- MgZnTiO4 in P4122, (110) surface: r2SCAN meta-GGA VBM depth below vacuum 6.22 eV